With DFT-r2SCAN, we obtain for ruthenium impurity at the CSL Σ3 (111)[1-10] symmetric tilt boundary in face-centred cubic iridium (Ir substitutional site, 2.2 Å off the boundary plane, 1 solute/0.77 nm²) (remark: this method missed its lab check) a ΔE_seg (bulk Ir substitutional reference, negative = exothermic segregation) of -0.03 eV.
Calculations on F at the coincidence interface of Ir(111) with N-terminated WC-type TaN(0001) (one solute atom per 1.02 nm², matched at 16:13 surface cells, rotated by 13.9°, TaN strained by 2.7% and 2.7%) with DFT-r2SCAN (remark: not checked against measurements; an idealized interface, with no sites tried inside the TaN) yield a segregation energy at the preferred site with respect to the substitutional position in bulk Ir (negative = exothermic) of -3.33 eV.